Computed values

MoOF4 + BCl3 → MoOClF3 + BCl2F ligand-exchange transition state in the gas phase, step 2 of the 2-step singlet mechanism / ωB97X-D3(BJ) / B–F separation for the bond created by the reaction 1.39 Å / Mayer bond order of the B–F bond formed in the reaction 0.90